crystal & space group & theory & result \\
\hline
Cs3In2Sb3 & Cmcm & r2SCAN & G-modulus 11 GPa; elastic modulus 26 GPa \\
orthorhombic Ag4 Bi2 O5 & Pnna & r2SCAN & incompressibility 42 GPa \\